formula  symmetry  system  functional  remark  result
FeGeO$_{3}$ (iron metagermanate)  Cmcm, no. 63  -  DFT (r2SCAN)  -  average DOS within approximately ±0.2 eV of the Fermi level 0.106 states/eV per atom; degree of spin polarisation around E$_{F}$ -96.27 %; largest single-site spin moment (m$_{max}$) 3.642 μB
Rh$_{4}$CuAl$_{3}$  Pmmm, no. 47  under an applied pressure of 3 GPa  DFT (r2SCAN)  -  average DOS within approximately ±0.2 eV of the Fermi level 0.401 states/eV per atom
Pb$_{2}$TiBiSe$_{6}$  R-3, no. 148  -  DFT (r2SCAN)  doubtful: the average over energy may be far from the value at the Fermi level itself, and can even change the other way  average DOS within approximately ±0.2 eV of the Fermi level 0.512 states/eV per atom
PmPo  Fm-3m  -  WC  -  average DOS within approximately ±0.2 eV of the Fermi level 15.67 states/eV per atom; mean Fermi speed 0.274 10⁵ m/s
Sr$_{2}$Mo$_{2}$CP$_{2}$  C2/m, no. 12  keeping the Sr$_{2}$Mn$_{2}$CP$_{2}$ lattice  DFT (r2SCAN)  -  average DOS within approximately ±0.2 eV of the Fermi level 0.560 states/eV per atom
SrAg$_{4}$  I4/mmm, no. 139  +0.8% (100) biaxial strain  AM05  -  average DOS within approximately ±0.2 eV of the Fermi level 0.358 states/eV per atom; strain energy 0.328 meV atom⁻¹; half-trace of the in-plane stress tensor (compression negative) 0.194 GPa
Sb3Se2S2  C2/m  -  SCAN+rVV10  -  average DOS within approximately ±0.2 eV of the Fermi level 0.305 states/eV per atom
SnGe$_{4}$C  Cm, no. 8  -0.5% axial strain in the [001] direction  LAK  -  average DOS within approximately ±0.2 eV of the Fermi level 0.083 states/eV per atom